Simulation summary

Calculations on C15 V<sub>2</sub>Ta (space group No. 227) (uniaxial strain ε = +1.6% along [111]) with r2SCAN+rVV10 yield a N(E) within ~0.2 eV of E<sub>F</sub> of 1.230 states/eV per atom.
With DFT-LDA, we obtain for W<sub>3</sub>V<sub>2</sub>Zr (space group No. 65) (lattice parameters set to TaV<sub>2</sub>W<sub>3</sub> values) a N(E) within ~0.2 eV of E<sub>F</sub> of 0.859 states/eV per atom.
Calculations on Al<sub>3</sub>Cu<sub>2</sub>Ag<sub>2</sub> (space group No. 107) with DFT (PBEsol) yield a N(E) within ~0.2 eV of E<sub>F</sub> of 0.216 states/eV per atom.
Calculations on Au<sub>3</sub>Ag<sub>3</sub>Sb<sub>2</sub> (space group No. 160) (external pressure of 8 GPa) with DFT (PBEsol) yield a N(E) within ~0.2 eV of E<sub>F</sub> of 0.400 states/eV per atom.
With DFT (PBEsol), we obtain for antiperovskite InSc<sub>3</sub>B a N(E) within ~0.2 eV of E<sub>F</sub> of 0.955 states/eV per atom, a G<sub>Hill</sub> of 57.07 GPa, a Young's modulus E in the Hill approximation of 139.1 GPa, an elastic stiffness coefficient c<sub>11</sub> of 168.3 GPa, an elastic stiffness coefficient c<sub>12</sub> of 39.62 GPa and an elastic stiffness coefficient c<sub>44</sub> of 52.69 GPa.
Calculations on RuNi (space group No. 166) (lattice parameters set to NiCu values) with DFT-LDA yield a N(E) within ~0.2 eV of E<sub>F</sub> of 1.028 states/eV per atom, a ⟨v<sub>F</sub>⟩ of 4.504 10⁵ m/s and a maximum atom-resolved spin moment of 0.000 μB.
Calculations on In<sub>4</sub>Ag<sub>3</sub> (space group No. 139) (uniaxial strain ε = +1.5% along [001]) with r2SCAN+D3(BJ)-ATM yield a N(E) within ~0.2 eV of E<sub>F</sub> of 0.345 states/eV per atom, an E<sub>strained</sub> − E<sub>unstrained</sub> of 0.224 meV/atom and a stress along the uniaxial loading direction (positive for tension) of 0.166 GPa.
With r2SCAN meta-GGA, we obtain for TaSbSe<sub>5</sub> (space group No. 107) a N(E) within ~0.2 eV of E<sub>F</sub> of 0.423 states/eV per atom.
Calculations on W3Ge2Si4 (space group Fmm2) (+1.6% biaxial strain in the (010) plane) with DFT (PBE) (remark: doubtful) yield a N(E) within ~0.2 eV of E<sub>F</sub> of 0.149 states/eV per atom.
With r2SCAN meta-GGA, we obtain for TiSn2Se6 (space group R-3) a N(E) within ~0.2 eV of E<sub>F</sub> of 0.304 states/eV per atom.
With DFT (PBE), we obtain for Nb<sub>2</sub>Ru<sub>2</sub>ZrN<sub>5</sub> (space group No. 44) a N(E) within ~0.2 eV of E<sub>F</sub> of 0.524 states/eV per atom.
Experimentally, Mo (Im-3m) has a shear modulus of 117 GPa (297 K), a Young's modulus of 324 GPa (wire), a C11 of 460 GPa (bcc, single crystal, 298 K) and a C12 of 174 GPa (cubic, single crystal). Calculations on bcc Mo with r2SCAN meta-GGA yield a N(E) within ~0.2 eV of E<sub>F</sub> of 0.564 states/eV per atom, a ⟨v<sub>F</sub>⟩ of 8.337 10⁵ m/s, a G<sub>Hill</sub> of 126.9 GPa, a Young's modulus E in the Hill approximation of 329.5 GPa, an elastic stiffness coefficient c<sub>11</sub> of 493.4 GPa and an elastic stiffness coefficient c<sub>12</sub> of 162.2 GPa.
Calculations on MoTiN<sub>2</sub> (space group No. 194) (external pressure of 16 GPa) with r2SCAN meta-GGA yield a N(E) within ~0.2 eV of E<sub>F</sub> of 0.582 states/eV per atom.
With DFT (PBEsol), we obtain for hcp Ir (space group No. 194) (biaxially strained by +3% in the (11-20) plane) a N(E) within ~0.2 eV of E<sub>F</sub> of 1.318 states/eV per atom.
With DFT (PBE), we obtain for Pd<sub>3</sub>PtSi<sub>4</sub> (space group No. 99) a N(E) within ~0.2 eV of E<sub>F</sub> of 0.225 states/eV per atom.
With DFT (PBEsol), we obtain for a nanosheet of MoTaSeTe<sub>3</sub> (+2% in-plane uniaxial strain perpendicular to the shortest lattice vector, other dimensions fixed) a N(E) within ~0.2 eV of E<sub>F</sub> of 0.847 states/eV per atom, an E<sub>strained</sub> − E<sub>unstrained</sub> of 3.531 meV/atom and a 2D uniaxial stress σ (positive in tension) of 1.647 N/m.